Calculated properties

- Mg<sub>5</sub>Sb (Cmmm, No. 65), (100) slab, film thickness 4.4 Å: HSE06 hybrid DFT density of states within about 0.2 eV of the Fermi level 0.434 states/eV per atom
- Y<sub>5</sub>TeSe<sub>5</sub> (C2/m, No. 12), (100) slab, film thickness 12.2 Å: DFT-LDA theoretical band gap 0.00 eV
- thallium nickelate (TlNiO<sub>3</sub>) (Pnma, No. 62), (001) slab, film thickness 7.8 Å: HSE06 hybrid DFT (remark: doubtful) electron affinity 6.16 eV
- Ta<sub>2</sub>Pd<sub>3</sub> (I4/mmm, No. 139), (110) slab, film thickness 7.9 Å: r2SCAN meta-GGA density of states within about 0.2 eV of the Fermi level 0.888 states/eV per atom
- La<sub>4</sub>AlInO (I4mm, No. 107): r2SCAN meta-GGA density 5.676 g/cm³, mean distance to the nearest neighbour 2.802 Å, lattice constant a 4.886 Å, lattice constant c 17.48 Å, mean distance from Al to its 9 nearest neighbours 3.388 Å, mean distance from In to its 9 nearest neighbours 3.502 Å
- Mo2Co3Si4 (Imm2): r2SCAN meta-GGA lattice constant a 3.846 Å, lattice constant b 11.59 Å, lattice constant c 5.466 Å, density 6.556 g/cm³, mean distance to the nearest neighbour 2.340 Å, mean distance from Co to its 8 nearest neighbours 2.363 Å
- ordered PtS<sub>0.8</sub>Se<sub>1.2</sub> (P-3m1, No. 164), neutral Pt vacancy defect (VPt) (site 3 of 3), 60-atom host supercell, chemical potentials taken from the elemental phases: rVV10 formation energy 3.46 eV
- CrRh<sub>8</sub>, (100) thin film, ~8 Å slab cut parallel to the {110} planes of the cubic parent structure: DFT-LDA density of states within about 0.2 eV of the Fermi level 1.230 states/eV per atom
- Sc<sub>5</sub>SbSe<sub>5</sub> (C2/m, No. 12): DFT (PBEsol) volume 22.0 Å³/atom
- Ag<sub>3</sub>Te (C2/m, No. 12), neutral interstitial Te (Te<sub>i</sub>), Te-rich limit, 32-atom supercell: HSE06 hybrid DFT (remark: doubtful: it includes the strain energy of another functional's geometry) formation energy 3.57 eV
- LiLa2FeO6 (R-3): LDA+U (remark: not the ground state) largest spin moment on one atom 2.909 μB
- Sc2Zr2O7 (C2/m), (010) surface, 8.9 Å film: HSE06 hybrid DFT theoretical band gap 5.48 eV
- InAl<sub>6</sub>P<sub>4</sub>As<sub>3</sub> (R3m, No. 160), Ge at the P position (GeP) (site 3 of 4), 1-in-12 replacement: HSE06 hybrid DFT theoretical widest gap near the Fermi level 1.761 eV, theoretical gap between filled and empty levels 0.000 eV
- La<sub>4</sub>CSe<sub>3</sub> (P2/c, No. 13), neutral antisite Se on the C sublattice (SeC), 32-atom supercell: HSE06 hybrid DFT density of states within about 0.4 eV of the Fermi level 0.339 states/eV per atom
- MgNi<sub>6</sub>In<sub>5</sub> (C2/m, No. 12), (100) slab, film thickness 6.5 Å: r2SCAN+rVV10 density of states within about 0.2 eV of the Fermi level 0.568 states/eV per atom
- Ge2SSe3 (P-1): rev-vdW-DF2 density 5.070 g/cm³, mean distance to the nearest neighbour 2.512 Å, lattice constant a 6.495 Å, lattice constant b 7.129 Å, lattice constant c 7.130 Å, mean distance from Ge to its 6 nearest neighbours 2.547 Å
- AuAsO3 (C2/m): HSE06 hybrid DFT (remark: doubtful: it includes the strain energy of another functional's geometry) formation energy -0.74 eV/atom
- BaAu<sub>2</sub>GaAl (I-4m2, No. 119): SG4 (remark: doubtful: it includes the strain energy of another functional's geometry) formation energy -0.55 eV/atom
- ferroelectric lithium metatantalate, Sc at the Ta position (ScTa), 1-in-14 replacement: PBEsol+U net spin moment of the cell 2 μB, largest spin moment on one atom 0.530 μB
- Ga<sub>2</sub>AlN<sub>2</sub>As (Pm, No. 6), neutral N vacancy defect (VN) (site 4 of 4), 24-atom supercell: DFT (PBEsol) density of states within about 0.4 eV of the Fermi level 0.163 states/eV per atom
- HfZr<sub>2</sub>V<sub>2</sub>N<sub>5</sub> (R-3m, No. 166), neutral antisite Hf on the Zr sublattice (Hf<sub>Zr</sub>), 40-atom supercell: r2SCAN meta-GGA density of states within about 0.4 eV of the Fermi level 0.503 states/eV per atom, spin polarisation near the Fermi level 48.78 %, net spin moment of the cell 15.02 μB, largest spin moment on one atom 1.693 μB
- NbMnRh6 (P4/mmm), neutral Mn vacancy defect (v_{Mn}), 32 atoms per supercell: DFT (PBEsol) density of states within about 0.4 eV of the Fermi level 0.998 states/eV per atom, spin polarisation near the Fermi level 15.61 %, net spin moment of the cell 8.039 μB, largest spin moment on one atom 3.084 μB
- BaMg<sub>2</sub>Si<sub>2</sub> (I4/mmm, No. 139), (100) slab, film thickness 11.5 Å: DFT (PBEsol) (remark: doubtful) density of states within about 0.2 eV of the Fermi level 0.403 states/eV per atom
- CsKAc<sub>2</sub>Cl<sub>8</sub> (Imma, No. 74): DFT (PBEsol) mean electron effective mass 0.96 m_e
- CaCo<sub>2</sub>SiP (I4mm, No. 107), neutral Si vacancy defect (VSi), 25-atom supercell: DFT (PBEsol) density of states within about 0.4 eV of the Fermi level 0.611 states/eV per atom
- Ba<sub>2</sub>HfSe<sub>4</sub> (P2<sub>1</sub>/m, No. 11), neutral Hf vacancy defect (VHf), 28-atom host supercell, chemical potentials taken from the elemental phases: r2SCAN+SOC (remark: doubtful: it includes the strain energy of another functional's geometry) formation energy 6.01 eV
- Cu2InGaSe2Te2 (C2), (100) surface, 14.7 Å film: r2SCAN meta-GGA ionization energy 4.88 eV
- Ca<sub>7</sub>Pd<sub>2</sub>Au<sub>2</sub> (Imm2, No. 44), (010) slab, film thickness 15.2 Å: GAM theoretical band gap 0.00 eV
- BaCaZnSe<sub>3</sub> (Cmcm, No. 63), neutral Ca vacancy defect (VCa), 36-atom supercell: DFT (PBEsol) (remark: doubtful: the moment doesn't fit the electron count, so bands are partly filled on this k-mesh) net spin moment of the cell 0.937 μB, largest spin moment on one atom 0.102 μB
- CuIn2PSe2 (I-4m2): MS0 (remark: doubtful: it includes the strain energy of another functional's geometry) formation energy -0.36 eV/atom
- SrLaIn (P6<sub>3</sub>/mmc, No. 194), neutral antisite La on the In sublattice (LaIn), 36-atom host supercell, chemical potentials taken from the elemental phases: PET-MAD-S 1.6 (machine-learned potential) formation energy 2.56 eV
- TiMoSe<sub>4</sub> (Cm, No. 8): rVV10 (remark: without LO-TO splitting) highest zone-center phonon frequency 297 cm-1